Computed values

bare α-Al2O3(0001), ordered monolayer of the thiol C12H26S (R-SH → RS* + H*, R = dodecyl, H* on a surface anion), 5.11 molecules per nm², 1 per cell | r2SCAN+rVV10 on rev-vdW-DF2 geometries (remark: this kind of calculation missed its lab check; such changes were mostly too negative) | change in work function on coating (the step in the vacuum level, with no band bending) 0.78 eV
substitutional Mo on one Si site 3.1 Å below the Si-terminated PtSi(011) surface, indexed with b < a < c, Mo off-site after relaxation | rev-vdW-DF2 (remark: this method missed its lab check on pure metals; a host atom moved far off its site) | substitution energy (Mo taken from solid Mo, Si returned to solid Si) 2.61 eV | segregation energy (from the like site 5.1 Å deep, negative if this site is favored) -0.54 eV
tetragonal TiPbO$_{3}$, Sn replacing Ti | r2SCAN with HSE06 band edges (remark: a further charge may be stable) | only stable charge 0.00 e
Al$_{3}$Zr in I4/mmm, #139, (101) face, outer planes as cut: Al/Al/Zr/Al at depths of 0.0/0.5/1.0/1.5 Å, axes: 4.0 × 4.0 × 17.3 Å | optB88-vdW//rev-vdW-DF2 (remark: not checked against measurements) | work function 4.2 eV [experimental value: Al3Zr (phase not stated): work function = 3.31 eV (1400 K, approximate)]
diamond cubic Si in Fd$\bar{3}$m, #227, substitutional B, [defect] = 1×10²⁰ cm⁻³, q = -1, ignoring scattering from mobile carriers | r2SCAN + T-matrix and Boltzmann transport (remark: this method missed its lab check on dopants that give free carriers) | lattice thermal conductivity at 200 K 217 W/(m K) | lattice thermal conductivity at 400 K 93.5 W/(m K) | lattice thermal conductivity at 600 K 60.1 W/(m K)
GaAs in F$\bar{4}$3m, #216, substitutional Si on the Ga site at the (111) intrinsic stacking fault, q = +1 | PBEsol on rescaled r2SCAN geometries (VASP) (remark: not checked against measurements; uncertain by about 0.005 eV from the potential step across the fault) | segregation energy (on the site nearest the fault plane, negative if bound, from the side of the polar fault on which the guest's energy is lower) -0.010 eV | segregation energy (on the lowest site near the fault, negative if bound, from the side of the polar fault on which the guest's energy is lower) -0.014 eV
Si$_{36}$N$_{22}$C$_{28}$H$_{54}$ model of a-SiCN:H at 39 at% H, one He atom, at the bottleneck of one simulation cell, centered 2.11 Å from the nearest atom of the unperturbed glass, shortest guest–host contact He···H 2.24 Å | PBE0-D3(BJ) on r2SCAN+rVV10 geometries (remark: not checked against measurements; the glass is a bond-switching model) | barrier to permeation (highest point of the easiest path through the glass, relative to the free gas) 0.03 eV | barrier to diffusion (highest point of the easiest path through the glass, relative to the lowest site) 0.07 eV
4H-SiC in P6$_{3}$mc, #186, C-H pair ($\mathrm{C_{Si}}$–$\mathrm{H_{i}}$), at the h site of Si, total magnetic moment 0 μ_B for q = +1 and 1 μ_B for q = 0, metastable configuration for q = +1 | r2SCAN (remark: such values missed their lab check) | relaxation energy (charge +1, from the geometry of charge 0) 0.32 eV | Huang Rhys factor (charge +1, from the geometry of charge 0) 3.7 | effective phonon energy (charge +1, along the +1/0 configuration coordinate) 78 meV | relaxation energy (charge 0, from the geometry of charge +1) 0.31 eV | Huang Rhys factor (charge 0, from the geometry of charge +1) 3.7 | effective phonon energy (charge 0, along the +1/0 configuration coordinate) 76 meV
Si(nPr)Cl3 adsorbed on amorphous HfO2 with 6.7 OH per nm², coverage 0.84 per nm², reacted: split into SiC3H7Cl2 (on O) and Cl (on Hf), 1 Si-Cl bond opened | r2SCAN+rVV10 (remark: not checked against measurements; one small patch, and a learned potential made the glass; other products may be lower) | reactive adsorption energy from the gas (negative if exothermic) -1.99 eV
F_O in amorphous Ga-Zn oxide (Ga:Zn = 1:2), O site originally coordinated by four Zn atoms at 1.95, 1.97, 2.00 and 2.02 Å | HSE06 (remark: a learned potential made the glass; not checked against measurements; one site in one model) | reaction energy of filling the O vacancy (negative if favourable) (from ½F2, charge 0 when empty and +1 when filled, Fermi level at the conduction band minimum) -4.42 eV | reaction energy of filling the O vacancy (negative if favourable) (from ½F2, charge +2 when empty and +1 when filled, Fermi level at the conduction band minimum) -4.89 eV
bare TiN(100), reaction Ru(EtCp)2 → Ru(EtCp)* + EtCp* (Ru(EtCp)2 = bis(ethylcyclopentadienyl)ruthenium), 1.16 nm² cell, gas at 10 Pa | transition-state theory on r2SCAN+rVV10 (remark: this method missed its lab check on sticking probabilities; a structure isn't fully relaxed; its electronic state is in doubt; with estimated vibrations) | log10 of the prefactor of the reaction from the adsorbed state in s⁻¹ (250 °C) 13.2 | log10 of the rate constant of the reaction from the adsorbed state in s⁻¹ (250 °C) -6.9
bilayer of MoSSe (S-Mo-Se from the bottom) in AbA CaC stacking, site letters run upward through the stack, cations lowercase and anions uppercase | optB86b-vdW (remark: not checked against measurements) | electrostatic potential step (vacuum above minus below) 1446.0 mV | interlayer shear mode of rigid layers 17.9 cm-1 | interlayer breathing mode of rigid layers 31.9 cm-1
CH$_{2}$CCH* + O* → CH$_{2}$CC* + OH* on Mo(111) | rev-vdW-DF2 (remark: not checked against measurements) | reaction energy (each species adsorbed separately) 0.28 eV
diamond-cubic Ge, substitutional Ag, μ$_{tot}$(q = -1) = 2 μB, μ$_{tot}$(q = -2) = 1 μB | DD-r2SCAN (remark: the spin is unsure) | mass-weighted displacement ΔQ between the charge states (-1/-2) 2.25 amu^½ Å | largest displacement of an atom between the charge states (-1/-2) 0.08 Å
reaction Ir(Me-amd)* → Ir* + Me-amd* on Si-terminated IrSi(011) (axes b < a < c), Me-amd: N,N'-dimethylacetamidinate | rev-vdW-DF2 (remark: this method missed its lab check) | activation barrier from the adsorbed reactant 0.87 eV
reaction of SiCl$_{4}$ with HI to form SiCl$_{3}$I and HCl in the gas phase | transition-state theory with Eckart tunneling on PW6B95-D3(BJ)//ωB97X-D3(BJ) (remark: the same calculation in ωB97M-V missed its lab check on rates) | log10 of the rate constant in cm³ molecule⁻¹ s⁻¹ (100 °C, high-pressure limit) -37.0 | log10 of the rate constant in cm³ molecule⁻¹ s⁻¹ (200 °C, high-pressure limit) -31.8 | log10 of the rate constant in cm³ molecule⁻¹ s⁻¹ (300 °C, high-pressure limit) -28.5 | log10 of the rate constant in cm³ molecule⁻¹ s⁻¹ (400 °C, high-pressure limit) -26.1